Computed values

Within ωB97M-V//ωB97X-D3(BJ), gaseous FeCpEt(CO)2⁻ (anion of: dicarbonyl(cyclopentadienyl)(ethyl)iron) is found to have a GS spin multiplicity of 2.